Computed values

LDA run on cubic rocksalt (B1) ZnO with 16.7% calcium substitution on the cation sublattice, relaxed lattice parameters and positions (zero stress), one Zn40Ca8O48 SQS, no configurational averaging (remark: not checked against measurements) finished: a lattice parameter = 4.298 Å
r2SCAN+rVV10 run on rutile TiO2 with 2 Al_Ti and 1 V_O per 8-f.u. cell, most stable configuration found, (101)-oriented film pseudomorphic on SnO2, P1 symmetry, axes of the ideal rutile cell (remark: not checked against measurements; the film keeps a shear from its dopants' order) finished: unit cell parameter a = 4.721 Å, cell length b = 4.748 Å, c = 2.919 Å
r2SCAN+rVV10 run on 8-formula-unit KTaO3 perovskite supercell with 2 Na substituted for K, single SQS, zero stress, space group P4/mmm, pseudocubic axes a ≤ b ≤ c (remark: not checked against measurements; its symmetry isn't settled) finished: unit cell parameter a = 3.971 Å, cell length b = 3.971 Å, c = 3.971 Å, cell volume divided by the number of formula units = 62.61 Å³, average bond angle at anions shared by neighboring octahedra = 179.3 deg
r²SCAN run on AlN in the flat-layer P6_3/mmc-type hexagonal structure (planarity imposed), 8.33% of cation sites occupied by Fe, relaxed lattice parameters and positions (zero stress), one Al44Fe4N48 SQS, no configurational averaging (remark: not checked against measurements) finished: a lattice parameter = 3.305 Å, lattice parameter c = 4.164 Å
r²SCAN run on magnesium and silicon co-doped zinc blende Al0.75Sc0.25N, 2.08 at.% Mg and 2.08 at.% Si on the cation sublattice, relaxed lattice parameters and positions (zero stress), one Al34Sc12SiMgN48 SQS, no configurational averaging (remark: not checked against measurements) finished: a lattice parameter = 4.498 Å
GGA-PBEsol run on perovskite (BaTiO3)_8 cell with In occupying 1 and Nb occupying 1 of the Ti positions, lowest-energy config. found, stress = 0, SG Cm, pseudocubic a ≤ b ≤ c (remark: not checked against measurements) finished: unit cell parameter a = 4.015 Å, cell length b = 4.015 Å, c = 4.071 Å, cell volume divided by the number of formula units = 65.64 Å³, average bond angle at anions shared by neighboring octahedra = 173.0 deg, maximum deviation from 90° of the angles between lattice vectors = 0.2 deg
GGA-PBEsol run on Ruddlesden-Popper Ba4Hf3O10, (001) film at -2% biaxial strain, space group Cmce, the ideal Ruddlesden-Popper cell's axes a ≤ b (remark: not checked against measurements) finished: unit cell parameter a = 4.075 Å, cell length b = 4.075 Å, c = 30.397 Å, cell volume divided by the number of formula units = 252.32 Å³, average bond angle at anions shared by neighboring octahedra = 171.3 deg
GGA-PBEsol run on 8-formula-unit SrTiO3 perovskite supercell with 1 Pb substituted for Sr, stress-free, space group R3, pseudocubic axes a ≤ b ≤ c (remark: not checked against measurements) finished: unit cell parameter a = 3.899 Å, cell length b = 3.899 Å, c = 3.899 Å, cell volume divided by the number of formula units = 59.27 Å³, average bond angle at anions shared by neighboring octahedra = 170.0 deg